Computed values

compound & space group & case & method & result & measured \\
\hline
Pb2HfTiO6 & Pmm2 & - & PW91 & ΔE$_f$ -2.53 eV per atom & - \\
Bi2Te3-type In2Te3 & R-3m & +2.4% biaxial strain in the (0001) plane, other dimensions held & PBE+D2 & theoretical bandgap energy 0.00 eV & unstrained In2Te3 (α, F-43m): band gap = 1.1 eV (298 K) \\
Sn$_5$Se$_2$Te$_3$ & R-3m & -1.2% uniaxial strain along [0001] & r²SCAN & elastic strain energy 0.575 meV atom⁻¹; uniaxial normal stress (compression negative) -0.501 GPa & - \\
Mg$_3$ZnO$_4$ & R-3m & - & PBE0 & theoretical bandgap energy 5.60 eV & - \\
Pt$_5$InAl & P4/mmm & - & PBEsol & near-Fermi-level density of states (DOS, window half-width ≈ 0.2 eV) 0.636 states/eV per atom & - \\
Zr$_3$HfO$_8$ & P4/mmm & at 4.5 GPa & PBE+rVV10L & theoretical lowest direct bandgap 3.431 eV & - \\
Hf2TiN3 & Immm & - & PBEsol & theoretical bandgap energy 0.00 eV & - \\
L10 NiFe & - & -0.5% biaxial strain in the (001) plane & PET-OMat-S (machine-learned potential) & elastic strain energy 0.382 meV atom⁻¹; average of the two in-plane principal stresses (tension taken as positive) -1.109 GPa & - \\